{"formula": "SrY2O4(101) (Pnma)/AlP(110) (F-43m)", "xc": "r2SCAN+rVV10", "W_sep [J/m^2]": 1.15, "shortest interfacial contact distance [angstrom]": 1.75, "interface dipole [eV]": -1.40}
{"formula": "Si3N4(10-10) (P31c)/La2O3(110) (Ia-3)", "xc": "r2SCAN+rVV10", "W_sep [J/m^2]": 2.33, "shortest interfacial contact distance [angstrom]": 1.62, "interface dipole [eV]": 3.16}
{"formula": "ThTe2I2 homobilayer", "xc": "r2SCAN+rVV10", "remark": "this method failed a lab check: work of separation", "work of separation W_sep [J/m^2]": 0.216}
{"formula": "AlInAs2(100) (P-4m2) [zincblende (110)]/ZnTe(110) (F-43m)", "xc": "r2SCAN+rVV10", "W_sep [J/m^2]": 1.30, "shortest interfacial contact distance [angstrom]": 2.42, "interface dipole [eV]": 0.110}
{"formula": "CuAlO2(10-10) (P6_3/mmc)/Hg2GeSe4(001) (I-4)", "xc": "r2SCAN+rVV10", "W_sep [J/m^2]": 0.401, "shortest interfacial contact distance [angstrom]": 2.79, "interface dipole [eV]": -0.395}
{"formula": "PtSi(100) (Pnma)/Sr3SnO(100) (Pm-3m)", "xc": "r2SCAN+rVV10", "W_sep [J/m^2]": 2.53, "shortest interfacial contact distance [angstrom]": 1.74, "work function of PtSi minus that of Sr3SnO [eV]": 2.14}
{"formula": "C2/c Cu6Sn5(110) on Im-3m Fe(100)", "xc": "r2SCAN+rVV10", "W_sep [J/m^2]": 2.89, "shortest interfacial contact distance [angstrom]": 2.46, "work function of Cu6Sn5 minus that of Fe [eV]": 0.621}
{"formula": "P2/c InTaO4(010) on Cmce KO(111)", "xc": "r2SCAN+rVV10", "W_sep [J/m^2]": 0.554, "shortest interfacial contact distance [angstrom]": 2.14, "interface dipole [eV]": 1.83}
{"formula": "Cmc21 Cs2S3(110) on P63mc CdS(10-10)", "xc": "r2SCAN+rVV10", "W_sep [J/m^2]": 0.460, "shortest interfacial contact distance [angstrom]": 2.57, "interface dipole [eV]": -1.83}
{"formula": "PbBrF(001) (P4/nmm)/Ca4Sb2O(001) (I4/mmm)", "xc": "r2SCAN+rVV10", "W_sep [J/m^2]": 0.387, "shortest interfacial contact distance [angstrom]": 3.03, "interface dipole [eV]": 0.648}
{"formula": "Fd-3m MgIn2S4(100) on Pm-3m SrTiO3(100)", "xc": "r2SCAN+rVV10", "W_sep [J/m^2]": 0.621, "shortest interfacial contact distance [angstrom]": 2.16, "interface dipole [eV]": 1.16}
{"formula": "Mg2PN3(100) (Cmc2_1)/Zn2PN3(100) (Cmc2_1)", "xc": "r2SCAN+rVV10", "W_sep [J/m^2]": 3.36, "shortest interfacial contact distance [angstrom]": 2.02, "interface dipole [eV]": -1.87}